Calculated properties

We ran HSE06 on Auᵢ in HfO₂ [Pca2₁, #29] (most stable configuration on the diffusion path) (remark: a rival form or path lies close; not checked against measurements) and found that its relaxation volume for q = +3, EF at the VBM is 25.0 Å3 and its relaxation volume ΔV_rel of the +3 charge state, Fermi energy at the conduction band edge is 29.2 Å3.

We ran HSE06 on Irᵢ in wurtzite GaN [P6₃mc, #186] (lowest-energy configuration for each charge state) (remark: not checked against measurements) and found that its relaxation volume in charge state 0 is 22.9 Å3, its slope of the defect formation energy versus biaxial strain in the (001) plane (tensile positive) for charge state 0 is -435 meV/%, its rate of change of the formation energy with uniaxial-stress tensile strain along [100], q = 0, lowest value over orientations is -180 meV/% and its strain derivative of the defect formation energy for uniaxial stress along [100] (tensile strain positive), charge state 0, maximum over defect orientations is -87 meV/%.

We ran PBEsol on the (Te_Si + V_Si) complex in 4H-SiC (most stable configuration on the diffusion path) (remark: a rival form or path lies close; not checked against measurements) and found that its relaxation volume for q = +1, EF at the VBM is -1.2 Å3 and its relaxation volume ΔV_rel of the +1 charge state, Fermi energy at the conduction band edge is -1.0 Å3.

We ran r2SCAN on Tc_Si in diamond cubic Si [Fd3̄m, #227] (lowest-energy configuration for each charge state) and found that its relaxation volume for q = -1, EF at the VBM is -0.6 Å3, its relaxation volume ΔV_rel of the -1 charge state, Fermi energy at the conduction band edge is 2.2 Å3, its biaxial strain coefficient of the formation energy ((001) plane, tensile strain positive) in charge state -1, Fermi energy at the valence-band maximum is 5 meV/% and its slope of defect formation energy vs. tensile strain, uniaxial stress along [110], charge -1, Fermi level at the valence band edge is 2 meV/%.

When V_Cu in Cu₂O [Pn3̄m, #224] (lowest-energy configuration for each charge state) is calculated with r2SCAN (remark: not checked against measurements), the relaxation volume for q = -1, EF at the VBM is -10.7 Å3, the relaxation volume ΔV_rel of the -1 charge state, Fermi energy at the conduction band edge is -13.6 Å3, the biaxial strain coefficient of the formation energy ((001) plane, tensile strain positive) in charge state -1, Fermi energy at the valence-band maximum is 21 meV/%, the dE_f/dε for uniaxial stress ∥ [110] (ε > 0 in tension, q = -1, EF = E_VBM, min. over orientations) is 4 meV/% and the maximum strain derivative of the defect formation energy over orientations, uniaxial tension along [110], charge state -1, Fermi level at the VBM is 5 meV/%.

When the (O_N + V_N) complex in wurtzite AlN [P6₃mc, #186] (lowest-energy configuration for each charge state) is calculated with r2SCAN (remark: not checked against measurements), the relaxation volume for q = -1, EF at the VBM is 1.8 Å3, the relaxation volume ΔV_rel of the -1 charge state, Fermi energy at the conduction band edge is -5.0 Å3, the biaxial strain coefficient of the formation energy ((001) plane, tensile strain positive) in charge state -1, Fermi energy at the valence-band maximum is 0 meV/%, the dE_f/dε for uniaxial stress ∥ [100] (ε > 0 in tension, q = -1, EF = E_VBM, min. over orientations) is -40 meV/% and the maximum strain derivative of the defect formation energy over orientations, uniaxial tension along [100], charge state -1, Fermi level at the VBM is 20 meV/%.

When Mo_Zn in zincite (ZnO) (lowest-energy configuration for each charge state) is calculated with r2SCAN (remark: not checked against measurements), the relaxation volume for q = +3, EF at the VBM is 18.3 Å3, the relaxation volume ΔV_rel of the +3 charge state, Fermi energy at the conduction band edge is 23.3 Å3, the biaxial strain coefficient of the formation energy ((001) plane, tensile strain positive) in charge state +3, Fermi energy at the valence-band maximum is -259 meV/%, the dE_f/dε for uniaxial stress ∥ [100] (ε > 0 in tension, q = +3, EF = E_VBM, min. over orientations) is -70 meV/% and the maximum strain derivative of the defect formation energy over orientations, uniaxial tension along [100], charge state +3, Fermi level at the VBM is -65 meV/%.

We ran r2SCAN on Znᵢ in BN [F4̄3m, #216] (most stable configuration on the diffusion path) (remark: a rival form or path lies close; not checked against measurements) and found that its relaxation volume for q = +2, EF at the VBM is 16.0 Å3 and its relaxation volume ΔV_rel of the +2 charge state, Fermi energy at the conduction band edge is 17.1 Å3.